DFT results

Sr6ZrO8 [Fm-3m] by r2SCAN+rVV10 → bulk modulus 96 GPa
CsCl-type PdCa, (221) slab by r2SCAN+rVV10 → E$_{vac}$ − E$_{F}$ 3.1 eV